We ran HISS on a neutral B interstitial in TaNiP (space group Pnma) (24-atom cell) and found that its D(E) averaged from about 0.4 eV below to about 0.4 eV above EF is 0.231 states/eV per atom.

We ran rVV10 on the Si_Al defect in Al1 Hf2 (space group I4/mcm, No. 140) (12.5% Si doping) and found that its D(E) averaged from about 0.4 eV below to about 0.4 eV above EF is 1.049 states/eV per atom.

When the Bi_Se defect in Ag1 Mg1 O6 Se2 (space group C2/m, No. 12) (1 in every 6 substituted) is calculated with DFT-HSE06 (remark: doubtful: the cell isn't fully relaxed), the D(E) averaged from about 0.4 eV below to about 0.4 eV above EF is 0.010 states/eV per atom.

When Sb substituting for Bi in La4GeBiTe2 (space group P2/m) (1 in 4) is calculated with DFT-HSE06, the D(E) averaged from about 0.4 eV below to about 0.4 eV above EF is 0.277 states/eV per atom.

We ran DFT-PBEsol on a neutral Al-on-Ti antisite in TiCo4Al3 (space group I4/mmm) (32-atom cell) and found that its D(E) averaged from about 0.4 eV below to about 0.4 eV above EF is 0.595 states/eV per atom, its spin polarization P close to the Fermi level is 15.52 %, its total magnetic moment per cell is 2.916 Bohr magnetons and its maximum site-projected spin moment is 0.222 Bohr magnetons.

We ran rMS-RPBEl on a neutral Al-on-Pd antisite in Ta2PdAl3 (space group P63/mmc) (36-atom cell) and found that its D(E) averaged from about 0.4 eV below to about 0.4 eV above EF is 0.354 states/eV per atom.

We ran DFT-r2SCAN on the neutral V_Te defect (site 1 of 5) in Bi1 La4 Te7 (space group P-4m2, No. 115) (supercell size: 24 atoms) and found that its D(E) averaged from about 0.4 eV below to about 0.4 eV above EF is 0.249 states/eV per atom.

We ran DFT-PBEsol on the Bi_As defect (site 1 of 2) in As3 Sc4 Te1 (space group P63/mmc, No. 194) (4.17% Bi doping) and found that its D(E) averaged from about 0.4 eV below to about 0.4 eV above EF is 0.291 states/eV per atom.

We ran DFT-HSE06 on the neutral Al_Rh defect (site 1 of 2) in Al16 Rh7 Ti6 (space group Fm-3m, No. 225) (supercell size: 29 atoms) and found that its D(E) averaged from about 0.4 eV below to about 0.4 eV above EF is 0.229 states/eV per atom.

When the neutral V_Y defect (14-fold site) in Ag2 Ga1 In1 Y4 (space group R-3m, No. 166) (supercell size: 32 atoms) is calculated with optPBE-vdW, the D(E) averaged from about 0.4 eV below to about 0.4 eV above EF is 0.725 states/eV per atom.

We ran rVV10 on a neutral H interstitial in GeS (space group Amm2) (24-atom cell) and found that its D(E) averaged from about 0.4 eV below to about 0.4 eV above EF is 0.157 states/eV per atom.

We ran DFT-PBEsol on La2 Mn1 Ni3 Si4 (space group P-4m2, No. 115) and found that its D(E) averaged from about 0.4 eV below to about 0.4 eV above EF is 0.616 states/eV per atom, its spin polarization P close to the Fermi level is 0.75 % and its maximum site-projected spin moment is 2.331 Bohr magnetons.

When Co2 Fe6 Mn6 Ni1 (space group Cm, No. 8) is calculated with DFT-r2SCAN, the D(E) averaged from about 0.4 eV below to about 0.4 eV above EF is 1.431 states/eV per atom and the enthalpy of mixing ΔH_mix from the R3m end members Mn2Fe2Ni and Mn2Fe2Co is 3.413 meV/atom.

When Cu substituting for Ir in IrIn6 (space group P4/mmm) (1 in 4) is calculated with r²SCAN+rVV10, the D(E) averaged from about 0.4 eV below to about 0.4 eV above EF is 0.436 states/eV per atom.

When the neutral V_Y defect in Ba1 Cu2 Ge2 Y1 (space group P-3m1, No. 164) (supercell size: 24 atoms) is calculated with mBEEF, the D(E) averaged from about 0.4 eV below to about 0.4 eV above EF is 0.457 states/eV per atom.

We ran DFT-HSE06 on Al1 Sr3 Zn3 (space group P-1, No. 2) and found that its D(E) averaged from about 0.4 eV below to about 0.4 eV above EF is 0.569 states/eV per atom.

We ran PBEsol+U on C1 N2 Ti2 V1 (space group I4mm, No. 107) and found that its D(E) averaged from about 0.4 eV below to about 0.4 eV above EF is 0.473 states/eV per atom.

We ran DFT-HSE06 on a neutral N interstitial in RhCu7 (space group Fm-3m) (32-atom cell) and found that its D(E) averaged from about 0.4 eV below to about 0.4 eV above EF is 0.220 states/eV per atom.

We ran DFT (LDA) on the Ti_Al defect in Al1 Co2 Si2 (space group P-3m1, No. 164) (1 in every 6 substituted) and found that its D(E) averaged from about 0.4 eV below to about 0.4 eV above EF is 0.324 states/eV per atom.

We ran DFT-r2SCAN on a neutral vanadium-on-Ta antisite defect in C5 Nb1 Ta2 V2 (space group R-3m, No. 166) (supercell size: 40 atoms) (remark: doubtful: the cells may differ in a second way, such as a distortion that only some of them made, so their differences needn't come from the stated change) and found that its D(E) averaged from about 0.4 eV below to about 0.4 eV above EF is 0.401 states/eV per atom.

We ran DFT-HSE06 on Ni1 Sn2 Y6 (space group P-62m, No. 189) and found that its D(E) averaged from about 0.4 eV below to about 0.4 eV above EF is 0.942 states/eV per atom.

We ran DFT-HSE06 on the neutral H_i defect in Ag1 Ba6 N1 (space group R-3, No. 148) (supercell size: 32 atoms) and found that its D(E) averaged from about 0.4 eV below to about 0.4 eV above EF is 0.847 states/eV per atom.

When the Ta_Hf defect in full-Heusler HfNi2Sn (space group Fm-3m, No. 225) (1 in every 8 substituted) is calculated with HSE12, the D(E) averaged from about 0.4 eV below to about 0.4 eV above EF is 0.254 states/eV per atom.

We ran r²SCAN+SOC on In3 La2 Rh2 (space group C2/m, No. 12) and found that its D(E) averaged from about 0.4 eV below to about 0.4 eV above EF is 0.607 states/eV per atom.

When the neutral Vac_Se defect (next to 3 V) in Pt1 Se6 V2 (space group C2/m, No. 12) (supercell size: 27 atoms) is calculated with rVV10, the D(E) averaged from about 0.4 eV below to about 0.4 eV above EF is 0.482 states/eV per atom, the spin polarization P close to the Fermi level is 47.69 %, the total magnetic moment per cell is 7.956 Bohr magnetons and the maximum site-projected spin moment is 1.464 Bohr magnetons.

We ran DFT-r2SCAN on the Pb_Mg defect (next to 8 Pt and 4 Zn) in ordered Mg0.75Zn0.25Pt (space group C2/m, No. 12) (1 in every 12 substituted) (remark: doubtful) and found that its D(E) averaged from about 0.4 eV below to about 0.4 eV above EF is 0.237 states/eV per atom.

When the neutral V_Nb defect in C3 Nb1 Ta2 (space group P-3m1, No. 164) (supercell size: 48 atoms) is calculated with SG4, the D(E) averaged from about 0.4 eV below to about 0.4 eV above EF is 0.308 states/eV per atom.

We ran DFT-PBEsol on Ir1 Se2 Zr6 (space group P-62m, No. 189) and found that its D(E) averaged from about 0.4 eV below to about 0.4 eV above EF is 0.675 states/eV per atom.

We ran optB88-vdW on Sb substituting for S (site 1 of 2) in 4Hb-TaS2 (space group P63/mmc) (1 in 24) and found that its D(E) averaged from about 0.4 eV below to about 0.4 eV above EF is 0.534 states/eV per atom.

When As1 Ga2 N1 (space group R3m, No. 160) is calculated with rSCAN (remark: doubtful), the D(E) averaged from about 0.4 eV below to about 0.4 eV above EF is 0.095 states/eV per atom.

When Sn5Se6 (space group C2/m) is calculated with DFT (LDA), the D(E) averaged from about 0.4 eV below to about 0.4 eV above EF is 0.403 states/eV per atom.

We ran DFT-HSE06 on a neutral Ba vacancy (12-fold site) in Ba2V2O5 (space group P4/mmm) (36-atom cell) and found that its D(E) averaged from about 0.4 eV below to about 0.4 eV above EF is 0.135 states/eV per atom, its spin polarization P close to the Fermi level is 79.51 %, its total magnetic moment per cell is 13.82 Bohr magnetons and its maximum site-projected spin moment is 1.339 Bohr magnetons.